marcasite FeS2 (space group Pnnm), (101) surface, no spin | DFT-r2SCAN | IP: 4.95 eV
PbGeS<sub>2</sub>(0 0 1) (space group P-1) | r²SCAN+rVV10 | IP: 4.50 eV
In<sub>3</sub>KCl<sub>4</sub>(0 0 1) (space group P2<sub>1</sub>/m) | r²SCAN+rVV10 | IP: 5.45 eV
Ca2ZnN2 (space group I4/mmm), (110) surface | r²SCAN+rVV10 | IP: 3.70 eV
ZnKAs(0 0 1) (space group P4/nmm) | r²SCAN+rVV10 | IP: 1.61 eV
2H-SiC (space group P63mc), (10-10) surface | r²SCAN+rVV10 | IP: 5.80 eV [experiment: SiC (phase not stated): ionisation energy = 6.5 eV (approximate value)]
c-Si(1 0 0) | DFT-r2SCAN | IP: 5.12 eV [experiment: ionisation energy = 5.3 eV (diamond, single crystal, (100) face, clean 2x1 reconstructed surface)]
Th<sub>2</sub>PdN<sub>2</sub>(1 0 3) (space group I4/mmm) | DFT-r2SCAN | IP: 3.15 eV
AcCsTe<sub>2</sub>(2 1 1) (space group Fm-3m) | r²SCAN+rVV10 | IP: 4.49 eV
Al<sub>2</sub>K<sub>3</sub>As<sub>3</sub>(1 0 0) (space group F-43m) | r²SCAN+rVV10 | IP: 3.04 eV
LuOI (space group P4/nmm), (001) surface | r²SCAN+D4 | IP: 6.39 eV
geikielite (MgTiO3) (space group R-3), (10-14) surface | DFT-r2SCAN | IP: 7.20 eV
LuOCl(0 0 1) (space group P4/nmm) | r²SCAN+rVV10 | IP: 7.78 eV
LaSBr (space group R-3m), (0001) surface | r²SCAN+rVV10 | IP: 6.76 eV
TlCl<sub>3</sub>(10-10) (space group R-3c) | r²SCAN+rVV10 | IP: 8.11 eV
CoC<sub>3</sub>N<sub>3</sub>(1 0 0) (space group Fm-3m), nonmagnetic calculation | r²SCAN+rVV10 | IP: 9.25 eV
CaN<sub>2</sub>H<sub>4</sub>(0 0 1) (space group C2/m) | r²SCAN+rVV10 | IP: 4.37 eV
InCsBr<sub>2</sub>(0 1 0) (space group Cmcm) | r²SCAN+rVV10 | IP: 3.53 eV
TlKF<sub>2</sub>(1 0 -1) (space group P2<sub>1</sub>/c) | r²SCAN+rVV10 | IP: 5.26 eV
Ba3WO6 (space group Fm-3m), (210) surface | DFT-r2SCAN | IP: 4.34 eV
TiMgNd<sub>2</sub>O<sub>6</sub>(1 2 -1) (space group P2<sub>1</sub>/m) | DFT-r2SCAN (remark: 4f levels left out) | IP: 5.90 eV
KSiHS(0 0 1) (space group Pnma) | r²SCAN+rVV10 | IP: 3.77 eV
AcBO<sub>3</sub>(1 1 0) (space group P2<sub>1</sub>/m) | r²SCAN+rVV10 | IP: 5.80 eV
CdI(0 0 1) (space group P2<sub>1</sub>/m) | r²SCAN+D4 | IP: 5.64 eV
Sn<sub>2</sub>HfS<sub>6</sub>(0001) (space group P-31m) | r²SCAN+rVV10 | IP: 7.03 eV
HgCaO<sub>2</sub>(01-12) (space group R-3m) | r²SCAN+rVV10 | IP: 5.43 eV
MgN<sub>2</sub>H<sub>4</sub>(1 1 0) (space group I-42d) | r²SCAN+rVV10 | IP: 4.86 eV
MgKP(0 0 1) (space group P4/nmm) | r²SCAN+rVV10 | IP: 2.07 eV
CoO2H (space group R-3m), (0001) surface, no spin | r²SCAN+rVV10 | IP: 4.20 eV
ordered Rb<sub>0.5</sub>Na<sub>1.5</sub>LiSb(0001) (space group R-3m) | r²SCAN+rVV10 | IP: 1.76 eV
LiHS(0 0 1) (space group P4/nmm) | r²SCAN+rVV10 | IP: 5.41 eV
KRaAs (space group F-43m), (110) surface | r²SCAN+rVV10 | IP: 2.81 eV